According to DFT-PBEsol, La5ScAs2S (Cm) has a longitudinal speed of sound in a polycrystal of 3.551 km/s, a transverse speed of sound in a polycrystal of 1.894 km/s and an elastic Debye temperature of 208.8 K.
According to DFT-r2SCAN, Co3Ag (P-6m2) has a longitudinal speed of sound in a polycrystal of 5.129 km/s, a transverse speed of sound in a polycrystal of 2.561 km/s and an elastic Debye temperature of 368.2 K.